First-principles data

Q: What does HSE give for Ca₂CoNiO₂ (space group I4̄2m) (remark: doubtful: it includes the strain energy of another functional's geometry)?
A: The alloy formation enthalpy from the P42/mmc parent compounds CaNiO and CaCoO is -10.10 meV per atom.